Calculated properties

Task: estimate the GGA-PBEsol result for W3VGeSi7 (space group Cm).
Answer: V/N 13.4 Å³/atom